tetragonal OSn [P4/nmm, #129], litharge structure by rev-vdW-DF2 => cell length a 3.844 Å, unit cell dimension c 4.871 Å; vs expt.: a = 3.802, c = 4.836 Å (tetragonal)
Na/Ta co-doped CaTiO3 perovskite (1 Na replacing Ca and 1 Ta replacing Ti per 8 f.u.), P1, one SQS, σij = 0, pseudocubic frame with a ≤ b ≤ c by PBEsol (remark: not checked against measurements) => a-axis length 3.809 Å, b-axis length 3.815 Å, cell length c 3.829 Å, formula-unit volume 55.65 Å^3